{"compound": "isolated neutral K–Fe atom pair", "system": "collision: head-on, energy: CM frame, electronic state: lowest found", "method": "scalar-relativistic LDA", "remark": "not checked against measurements", "distance of closest approach at 1 eV [Å]": 1.755, "distance of closest approach at 3 eV [Å]": 1.591, "distance of closest approach at 10 eV [Å]": 1.374, "distance of closest approach at 30 eV [Å]": 1.157, "distance of closest approach at 100 eV [Å]": 0.897, "distance of closest approach at 300 eV [Å]": 0.690}
{"compound": "isolated neutral Pd–Sb atom pair", "system": "collision: head-on, energy: CM frame, electronic state: lowest found", "method": "scalar-relativistic Hartree-Fock", "remark": "not checked against measurements", "distance of closest approach at 1 eV [Å]": 2.133, "distance of closest approach at 3 eV [Å]": 1.967, "distance of closest approach at 10 eV [Å]": 1.736, "distance of closest approach at 30 eV [Å]": 1.499, "distance of closest approach at 100 eV [Å]": 1.232, "distance of closest approach at 300 eV [Å]": 0.975}
{"compound": "isolated neutral B–Ta atom pair", "system": "collision: head-on, energy: CM frame, electronic state: lowest found", "method": "scalar-relativistic Hartree-Fock", "remark": "not checked against measurements; lacks spin-orbit coupling, which matters here", "distance of closest approach at 1 eV [Å]": 1.636, "distance of closest approach at 3 eV [Å]": 1.509, "distance of closest approach at 10 eV [Å]": 1.296, "distance of closest approach at 30 eV [Å]": 1.068, "distance of closest approach at 100 eV [Å]": 0.823, "distance of closest approach at 300 eV [Å]": 0.613}
{"compound": "an isolated pair of neutral P and V atoms", "system": "lowest electronic state found, head-on collision, by centre-of-mass energy", "method": "scalar-relativistic ωB97M-V", "remark": "not checked against measurements", "distance of closest approach at 1000 eV [Å]": 0.4503, "distance of closest approach at 3000 eV [Å]": 0.2954}
{"compound": "isolated neutral W–Pt atom pair", "system": "collision: head-on, energy: CM frame, electronic state: lowest found", "method": "scalar-relativistic LDA", "remark": "not checked against measurements; lacks spin-orbit coupling, which matters here", "distance of closest approach at 1 eV [Å]": 1.730, "distance of closest approach at 3 eV [Å]": 1.689, "distance of closest approach at 10 eV [Å]": 1.588, "distance of closest approach at 30 eV [Å]": 1.433, "distance of closest approach at 100 eV [Å]": 1.212}
{"compound": "isolated neutral Mg–Cl atom pair", "system": "collision: head-on, energy: CM frame, electronic state: lowest found", "method": "scalar-relativistic ωB97M-V", "remark": "not checked against measurements", "distance of closest approach at 1 eV [Å]": 1.649, "distance of closest approach at 3 eV [Å]": 1.572, "distance of closest approach at 10 eV [Å]": 1.408, "distance of closest approach at 30 eV [Å]": 1.173, "distance of closest approach at 100 eV [Å]": 0.847, "distance of closest approach at 300 eV [Å]": 0.609}
{"compound": "isolated neutral Hg–Bi atom pair", "system": "collision: head-on, energy: CM frame, electronic state: lowest found", "method": "scalar-relativistic MP2", "remark": "not checked against measurements; lacks spin-orbit coupling, which matters here", "distance of closest approach at 1 eV [Å]": 2.452, "distance of closest approach at 3 eV [Å]": 2.154, "distance of closest approach at 10 eV [Å]": 1.877, "distance of closest approach at 30 eV [Å]": 1.620, "distance of closest approach at 100 eV [Å]": 1.338}
{"compound": "an isolated pair of neutral Kr and Xe atoms", "system": "lowest electronic state found, head-on collision, by centre-of-mass energy", "method": "scalar-relativistic ωB97M-V", "remark": "the same calculation in r2SCAN missed its lab check on noble gases' repulsion below 80 eV", "distance of closest approach at 1000 eV [Å]": 0.697, "distance of closest approach at 3000 eV [Å]": 0.4876}
{"compound": "isolated neutral Mg–Mn atom pair", "system": "collision: head-on, energy: CM frame, electronic state: lowest found", "method": "scalar-relativistic Hartree-Fock", "remark": "not checked against measurements", "distance of closest approach at 1000 eV [Å]": 0.425, "distance of closest approach at 3000 eV [Å]": 0.2773}
{"compound": "an isolated pair of neutral K and Au atoms", "system": "lowest electronic state found, head-on collision, by centre-of-mass energy", "method": "scalar-relativistic r2SCAN", "remark": "not checked against measurements", "distance of closest approach at 1 eV [Å]": 1.949, "distance of closest approach at 3 eV [Å]": 1.835, "distance of closest approach at 10 eV [Å]": 1.621, "distance of closest approach at 30 eV [Å]": 1.379, "distance of closest approach at 100 eV [Å]": 1.099, "distance of closest approach at 300 eV [Å]": 0.859}
{"compound": "isolated neutral Cl–Rh atom pair", "system": "collision: head-on, energy: CM frame, electronic state: lowest found", "method": "scalar-relativistic r2SCAN", "remark": "not checked against measurements", "distance of closest approach at 1 eV [Å]": 1.660, "distance of closest approach at 3 eV [Å]": 1.592, "distance of closest approach at 10 eV [Å]": 1.446, "distance of closest approach at 30 eV [Å]": 1.251, "distance of closest approach at 100 eV [Å]": 1.008, "distance of closest approach at 300 eV [Å]": 0.793}
{"compound": "isolated neutral C–In atom pair", "system": "collision: head-on, energy: CM frame, electronic state: lowest found", "method": "scalar-relativistic MP2", "remark": "not checked against measurements", "distance of closest approach at 1 eV [Å]": 1.608, "distance of closest approach at 3 eV [Å]": 1.507, "distance of closest approach at 10 eV [Å]": 1.328, "distance of closest approach at 30 eV [Å]": 1.102, "distance of closest approach at 100 eV [Å]": 0.840, "distance of closest approach at 300 eV [Å]": 0.630}